Computed values

Calculations on the asymmetric 48.6° grain boundary (2 -5 0)/(-14 -1 8) (Σ87) in fcc Cu with GGA-PBEsol (remark: not checked against measurements) yield a grain boundary energy of 1.1 J/m².